First-principles data

Formula; Space group; Case; Method; Remark; Result
3C-SiC; F-43m, no. 216; H substituting for C (HC), charge state +1, H relaxed off-center, resembling an interstitial–vacancy pair, free-carrier scattering neglected; r2SCAN + T-matrix and Boltzmann transport; "this method missed its lab check on dopants that give free carriers; the defect's scattering is probably a little low; may not be converged in the phonon mesh"; "lattice heat conductivity for 1 × 10¹⁷ defects per cubic centimetre at 300 K 502 W/mK; phonon heat conductivity for 1 × 10¹⁸ defects per cubic centimetre at 300 K 482 W/mK; lattice thermal conductivity at 300 K for a defect concentration of 1 × 10¹⁹ cm⁻³ 373 W/mK; lattice heat conductivity for 1 × 10²⁰ defects per cubic centimetre at 300 K 186 W/mK"
corundum (Al2O3); -; Nb substituting for Al (NbAl), defect conc. 1E20/cm3, q = -1, 3 unpaired e⁻, excl. free-carrier scattering; PBEsol (partly with r2SCAN force constants) + T-matrix and Boltzmann transport; "the same calculation in r2SCAN missed its lab check on dopants that give free carriers; the defect's scattering is probably a little low; leaves out scattering by the defect's spin or reorientation"; "phonon thermal conductivity normal to the c-axis at 300 K 26.1 W/mK; c-axis lattice thermal conductivity κ_L at 300 K 25.9 W/mK"
ZnInGaO4; R3m; Hf on Ga's site, ordered model, charge +1, no free-carrier scattering, 1e20 defects/cm³, averaged over directions; r2SCAN + T-matrix and Boltzmann transport; "this method missed its lab check on dopants that give free carriers; the defect's scattering is probably a little low; the real, disordered material conducts heat much less well"; "lattice thermal conductivity at 300 K with a boundary scattering length of 20 nm 5.13 W/mK; lattice thermal conductivity at 300 K with a boundary scattering length of 100 nm 8.76 W/mK; lattice thermal conductivity at 300 K with a boundary scattering length of 1000 nm 14.6 W/mK"
AlN; -; Si substituting for Al (SiAl), defect charge +1, conc. 1E20 cm-3, w/o free-carrier scattering, directional avg.; r2SCAN + T-matrix and Boltzmann transport; this method missed its lab check on dopants that give free carriers; phonon thermal conductivity at 300 K with the defect's mass mismatch but unchanged force constants 344 W/mK